First-principles data

We ran HSE06 on a (110) film of HfZrAg2 (about 7 Å thick, with Lu for the outermost Zr) and found that its density of states within about 0.2 eV of the Fermi level is 0.658 states/eV per atom.

We ran r2SCAN on a neutral Hf vacancy in ScHf2Pt9 (P4/mmm) (24-atom cell) and found that its density of states within about 0.4 eV of the Fermi level is 0.611 states/eV per atom.